Computed values

r2SCAN run on Au2CuSr8 (space group C2/m) finished: magnitude of the Au quadrupole coupling constant = 136 MHz, Au NQR frequency ν_NQR (highest line) = 68.7 MHz